Computed values

Calculations on an In atom (neighbours O at 2.13, 2.16, 2.19, 2.25 and 2.27 Å; H at 1.92 Å; nearest metal Zn at 3.20 Å; 1.92 Å from the defect) at an O vacancy holding two H (charge +2; as one H on metal and a hydroxyl; the missing O was bonded to 3 In and 1 Zn; nearest metals In at 2.1 Å, In at 2.1 Å, Zn at 2.5 Å, In at 2.6 Å and Zn at 3.2 Å) in amorphous In-Ga-Zn oxide (In:Ga:Zn = 2:1:3) with r2SCAN (remark: such values missed their lab check, which had only other elements; a learned potential made the glass) yield a C_Q(¹¹⁵In) of 200 MHz and an EFG asymmetry parameter η of 0.20. With r2SCAN with semicore states, we obtain for an In atom (bonded to 6 O at 2.07 to 2.25 Å) in amorphous In-Ga-Zn oxide (In:Ga:Zn = 3:1:1) (defect-free, quenched sample 5) (remark: such values missed their lab check, which had only other elements; a learned potential made the glass) a C_Q(¹¹⁵In) of -197 MHz.